Computed values

An O atom (neighbours Ga at 1.87 Å (which has 4 O), Zn at 2.00 Å (4 O), Zn at 2.01 Å (4 O), In at 2.23 Å (3 O); 3.14 Å from the defect) at an O vacancy holding one H (charge -1; as H on metal; the missing O was bonded to 2 In and 2 Zn; nearest metals Zn at 1.8 Å, Zn at 1.9 Å, In at 2.4 Å, In at 3.1 Å and Zn at 3.5 Å) in amorphous indium gallium zinc oxide with an atomic ratio of In:Ga:Zn = 2:1:3 was studied in LAK ΔSCF on r²SCAN geometries (remark: not checked against measurements; a learned potential made the glass; the structure isn't a minimum in HSE06; it may ionize in a larger cell; metals trap two of the electrons, and in HSE06 such forms are almost never as stable as charge +1; without the cell's charged background, about 0.2 eV higher per unit of positive charge), where its core-level O 1s binding-energy shift (relative to its element's mean in the defect-free film) equals -0.06 eV.